DFT results

Compound  Space group  Case  Method  Remark  Magnetic moment per atom [Bohr magnetons per atom]
ThCr2Si2-type LaCo2P2  I4/mmm  (101) surface, 10.6 Å film  LDA  -  0.00
MnSn  P6/mmm  -  PBEsol+SOC  -  1.12
ZrTiAs  -  (100) surface slab, about 8 Å thick, with vanadium in place of the outermost titanium  PBEsol  -  0.27
HfTa5Mn6(010) surface  Cmmm  t_film = 19.4 Å  optPBE-vdW  -  0.13
Sr2CaNi9  R3m  -  r2SCAN  doubtful  0.24
Pd2Ni3  R-3m  -  vdW-DF2  -  0.50
CrPd3Cu3(0001) surface  P63/m  t_film = 8.8 Å  PBEsol  not the ground state  0.54
NpPd3(0001) surface  P63/mmc  t_film = 7.1 Å  LDA  -  0.84